According to HSE06 hybrid DFT, interstitial H near the interface of SiO2 on the polar faces of 4H-SiC (1.2 Å into the amorphous SiO2 from interface 1, the Si face, (0001), of 4H-SiC against SiO2, bonded to 1 C at charge +2, bonded to 1 Si at charge -1) (remark: one site in one model; this method missed its lab check) has a +1/0 trap level above the valence band edge of 4H-SiC of 1.65 eV, an E_C − ε(+1/0) of 4H-SiC of 1.48 eV, a (+1/0) charge transition level above the a-SiO2 VBM of 3.88 eV and an E_CBM(a-SiO2) − ε(+1/0) of 3.59 eV.

According to HISS, an O vacancy near the interface of Al2O3 on 4H-SiC(0001) (5.4 Å into the amorphous Al2O3 from interface 1, the Si face, (0001), of 4H-SiC against Al2O3, at a site bonded to 3 Al) (remark: one site in one model; includes a wider rearrangement of the stack; a lower structure may be missing; the same calculation in HSE06 missed its lab check) has a +2/0 trap level above the valence band edge of 4H-SiC of 0.80 eV.